Simulation summary

According to r2SCAN+rVV10, SrLaAgSe3 (Pnma) has an elastic constant C$_{44}$ of 29.2 GPa, an elastic constant C$_{55}$ of 17.9 GPa and an elastic constant C$_{66}$ of 24.2 GPa.
At the r2SCAN level, Ti$_{3}$Y$_{4}$O$_{12}$ (P$\bar{1}$, no. 2) shows an electron effective mass m* of 12.00 m0.
According to r2SCAN, Ga$_{4}$Ir$_{5}$Ta (P4/mmm, no. 123) has a plasma frequency of 5.36 eV, a Fermi-surface rms average of v$_{F}$ of 7.78 ×10⁵ m/s, an interconnect figure of merit ρλ of 14.9 ×10⁻¹⁶ Ω m², a minimum plasma energy ħω_p of 4.95 eV, a maximum plasma energy ħω_p of 5.55 eV and a ρλ along the most favorable axis of 12.9 ×10⁻¹⁶ Ω m².
According to r2SCAN+rVV10, Tl3Nd2YTe6 (C2/m) has an Y-site V$_{zz}$ of -0.79 ×10²¹ V/m² and an Y-site field-gradient asymmetry parameter of 0.46.
According to r2SCAN, Pt$_{3}$LaB (Imma, no. 74) has a Bader partial charge averaged over La sites of 1.74 e, a Bader partial charge averaged over Pt sites of -0.66 e and a Bader partial charge averaged over B sites of 0.24 e.
At the r2SCAN+rVV10 level, Y$_{8}$Si$_{3}$AsTe$_{3}$ (R$\bar{3}$m, no. 166) shows a Bader partial charge averaged over Y sites of 1.61 e, a Bader partial charge averaged over Si sites of -2.21 e, a Bader partial charge averaged over As sites of -1.87 e and a Bader partial charge averaged over Te sites of -1.46 e.
According to r2SCAN, Sr2ScF7 (P21/c) has a 3d orbital population per Sc atom (occupied states) of 1.0, an occupied Sc 3d band center relative to the valence band maximum of -2.07 eV, a 2p orbital population per F atom (occupied states) of 5.7 and an occupied F 2p band center relative to the valence band maximum of -1.31 eV.
According to r2SCAN, InMgSc (P$\bar{6}$2m, no. 189) has a reflectivity at 450 nm of 55 %, a reflectivity at 550 nm of 58 %, a reflectivity at 633 nm of 62 % and a reflectivity at 650 nm of 62 %.
According to r2SCAN, Al$_{2}$Ag$_{2}$GeO$_{6}$ (C2/m, no. 12) has a shear modulus μ of 44.3 GPa, a Young's modulus of 120 GPa, a Poisson coefficient of 0.35, a ρ of 5.56 g/cc, a hydrostatic bulk modulus of 136 GPa and a universal elastic anisotropy index of 19.
According to r2SCAN, the 193Ir Mössbauer effect in CuIrMg (Imma, no. 74) has an Ir Mössbauer isomer shift with respect to iridium metal of 0.91 mm/s.
At the r2SCAN level, YSiSe$_{3}$ (P2$_{1}$/c, no. 14) shows a Bader partial charge averaged over Y sites of 2.00 e, a Bader partial charge averaged over Si sites of 1.68 e and a Bader partial charge averaged over Se sites of -1.23 e.
According to r2SCAN+rVV10, TaNi2Te2 (Pnma) has a ΔE$_{f}$ of -0.4 eV atom⁻¹.
At the r2SCAN+U level, NiBiO$_{4}$ (I4$_{1}$md, no. 109) shows a m* of holes parallel to the (001) plane of 2.1 m0 and a hole effective mass along the c axis of 1.6 m0.
At the r2SCAN level, Ca$_{3}$NTe (Pm$\bar{3}$m, no. 221) shows a wavelength at the reflectance minimum of 600 nm and a reflectance at the dip of 6 %.
According to r2SCAN, Ir$_{2}$NiV (P4/mmm, no. 123) has an absorption cross section per unit volume of a small sphere in water from 400 to 700 nm of 6.7 μm²/μm³ and an absorption cross section per unit volume of a small sphere in water from 700 to 1350 nm of 2.3 μm²/μm³.
According to r2SCAN shifted to the HSE06 gap, Np$_{3}$AgTl$_{2}$O$_{12}$ (R$\bar{3}$m, no. 166) has a long-wavelength index of refraction of 2.32, a high-frequency relative permittivity of 5.37, a n(589 nm) of 2.50, a long-wavelength Δn of 0.037, a birefringence (λ = 589 nm) of 0.138 and a threshold energy for direct absorption of 1 per micrometer of 2.88 eV.
According to r2SCAN, Al$_{10}$Fe$_{2}$Yb (Cmcm, no. 63) has an elastic constant C$_{44}$ of 77.0 GPa, an elastic constant C$_{55}$ of 73.6 GPa and an elastic constant C$_{66}$ of 65.1 GPa.
Experiment gives CrO3 (phase not stated) an optical gap of 2.0 eV (crystalline phase). At the HSE06 level, CrO$_{3}$ (P2$_{1}$/c, no. 14) shows a computed bandgap of 3.1 eV.
At the r2SCAN level, Ba$_{2}$PoF$_{8}$ (Imm2, no. 44) shows a V/N of 15 Å3/atom.
At the HSE06 level, InSr$_{2}$S$_{4}$ (P$\bar{1}$, no. 2) shows a computed bandgap of 2.8 eV.
At the r2SCAN level, NbNi6Ga (P4/mmm) (remark: metallic, and in good metals electrons carry most of the heat) shows an electronic contribution to the thermal conductivity (WF law, PBEsol, 300 K) of 40 W m-1 K-1, a Pugh's ductility index (B/G) of 2.11, a v$_{l}$ of 6.18 km s⁻¹, a transverse sound velocity of 3.33 km s⁻¹, a Debye velocity of 3.71 km s⁻¹, a T$_{D}$ of 490 K and a minimum lattice thermal conductivity κ$_{min}$ of 1.4 W m-1 K-1.
At the r2SCAN+rVV10 level, SnPd$_{2}$Te$_{3}$ (P$\bar{3}$m1, no. 164) (remark: metallic, and in good metals electrons carry most of the heat) shows a Pugh's ductility index (B/G) of 2.54, a v$_{l}$ of 3.39 km s⁻¹, a transverse sound velocity of 1.73 km s⁻¹, a Debye velocity of 1.93 km s⁻¹, a T$_{D}$ of 199 K and a minimum lattice thermal conductivity κ$_{min}$ of 0.45 W m-1 K-1.
According to HSE06, PuAgNaCl$_{6}$ (P$\bar{3}$1c, no. 163) has a computed bandgap of 2.0 eV.
At the r2SCAN+U level, La2ScVO6 (P21/c) shows a band gap pressure coefficient of -9.7 meV/GPa, a computed volume deformation potential of the band gap a$_{V}$ of 1.66 eV, a computed direct band gap deformation potential ∂E$_{g}$,dir/∂ln V of 1.15 eV, a d(log moment)/d(log volume) of 0.27 and a hydrostatic bulk modulus of 170 GPa.
According to r2SCAN, Ga$_{2}$InLa$_{2}$ (Cmmm, no. 65) has an absolute value of eQV_zz/h at the indium nucleus of 98.1 MHz, a max. NQR freq. (In) of 16.3 MHz, a Ga-site V$_{zz}$ of 4.42 ×10²¹ V/m², a Ga-site field-gradient asymmetry parameter of 0.86, an absolute value of eQV_zz/h at the gallium nucleus of 18.3 MHz and a max. NQR freq. (Ga) of 10.2 MHz.
At the r2SCAN+U level, Pu2BrCl5 (Pm) shows a 6d orbital population per Pu atom (occupied states) of 1.8, a 5f orbital population per Pu atom (occupied states) of 5.2, an occupied Pu 5f band center relative to the valence band maximum of -0.84 eV, a 4p orbital population per Br atom (occupied states) of 5.2, an occupied Br 4p band center relative to the valence band maximum of -2.04 eV and a 3p orbital population per Cl atom (occupied states) of 5.3.
According to r2SCAN+rVV10, C$_{11}$H$_{10}$O$_{3}$N$_{2}$S (Cm, no. 8) has a ρ of 1.62 g/cc.
According to r2SCAN, Ga$_{6}$Pt$_{3}$Ca (P2$_{1}$/m, no. 11) has a DOS(E$_{F}$) of 0.39 per eV per atom.
According to r2SCAN, Ga$_{2}$CoLa (Cmcm, no. 63) has an absorption cross section per unit volume of a small sphere in water from 400 to 700 nm of 14 μm²/μm³ and an absorption cross section per unit volume of a small sphere in water from 700 to 1350 nm of 5.7 μm²/μm³.
At the r2SCAN level, PdPbP$_{2}$O$_{7}$ (Pnma, no. 62) shows a ΔE$_{f}$ of -1.9 eV atom⁻¹.
At the r2SCAN+rVV10 level, C$_{12}$H$_{14}$Cl$_{2}$N$_{6}$O$_{4}$ (P$\bar{1}$, no. 2) shows a hole effective mass at 13° from the normal to the ab plane of 18 m0.
At the r2SCAN level, Ti$_{2}$YSi$_{2}$ (I4/mmm, no. 139) shows a Si-site V$_{zz}$ of 1.85 ×10²¹ V/m² and a Si-site field-gradient asymmetry parameter of 0.11.